We ran PBE on cubic Fe4 Si4 Zn13 [F4̄3m] and found that its mean atomic volume is 14.6 Å³ per atom.

We ran PW91 on wurtzite copper(I) chloride ((0001) biaxial strain, ε = -1%) and found that its softest optical mode frequency at q = 0 (negative if unstable) is 35.32 cm^-1.

We ran SevenNet-l3i5 (machine-learned potential) on tetragonal As1 Au1 Li2 Te4 [P4̄2m] and found that its formation energy from the elements is -0.34 eV atom⁻¹.

We ran PBEsol on monoclinic ZrTiO₄ (zirconium titanate) [Cm] (ε_[010] = -0.8%, uniaxial) (remark: doubtful) and found that its electron effective mass is 4.02 m₀.

We ran mBJ on monoclinic Ge3 O6 S1 [P2₁/m] and found that its electron effective mass is 1.58 m₀.

When trigonal Ga3 In1 P4 [P3m1] is calculated with WC, the hole effective mass (harmonic mean over directions) is 0.250 m₀.

When rock-salt cupric oxide is calculated with TPSS, the density of electronic states g(E) within roughly 0.4 eV on either side of the Fermi level is 0.765 states/eV per atom.

When rock-salt cadmium selenide (initially in the B1 phase) is calculated with LDA, the energy relative to wurtzite is 78.42 meV/atom.